formula; case; theory; remark; adsorption energy (negative if bound) [eV]
AlMe2Cl adsorbed on amorphous SiO2 with 4.1 F per nm²; adsorbed as the whole molecule, 0.69 per square nanometre; rev-vdW-DF2//r²SCAN+rVV10; "not checked against measurements; one small patch, and a learned potential made the glass; counts from the monomer, though the vapour can be largely dimers; the surface is metastable, as it has a lower form; at best metastable, as a reacted form is lower in r2SCAN+rVV10"; -0.55